Calculated properties

orthorhombic ordered RbLiTe₀.₅Se₀.₅ [No. 74]
functional: DFT (r2SCAN)
static permittivity: 8

trigonal ordered In₀.₅Ga₀.₅As₀.₇₅Sb₀.₂₅ [No. 156], P = 1 GPa
functional: DFT (r2SCAN)
volume: 27 Å³ per atom